According to hybrid DFT (HSE06), a (112̄0)-oriented VNiGa surface (P6̄m2, hexagonal) (8.1 Å slab) has a work function of 4.65 eV.
At the hybrid DFT (HSE06) level, CsRbTlCl₅ (Imm2, orthorhombic) shows a volume of 37.4 Å³ per atom.
According to optB86b-vdW, a (112̄0)-oriented V₄W surface (R3̄m, rhombohedral) (8.5 Å slab) has a work function of 4.91 eV.
At the PET-OMat-S (machine-learned potential) level, a (101)-oriented WMo₄Si₃ surface (I4/mcm, tetragonal) (6.6 Å slab) shows a surface energy of 2.30 J/m².
At the r2SCAN+D3(BJ) level, phosphorus replacing sulfur (site 3 of 5) in ordered MoS₁.₂₅Se₀.₅Te₀.₂₅ (P3m1, trigonal) (sublattice concentration 1/15) shows a lattice constant a of 3.253 Å, a lattice constant c of 25.08 Å and a change in volume per atom of -0.839 %.
According to r2SCAN+D3(BJ), ZnPI (P2₁/m, monoclinic) has a reflectance at 589 nm of 20.11 %, a refractive index at 589 nm of 2.621, an extinction coefficient at 589 nm of 0.109, a refractive index at 193 nm of 1.788 and an extinction coefficient at 193 nm of 1.807.
At the hybrid DFT (HSE06) level, cesium replacing rubidium in RbI₃ (Pnma, orthorhombic) (sublattice concentration 1/8) shows a calculated widest gap near the Fermi level of 2.708 eV and a calculated gap between filled and empty levels of 2.708 eV.
According to HISS, the (110) surface of Mg2Si3O8 (C2/m) (4.7 Å film) has an ionization energy of 9.70 eV.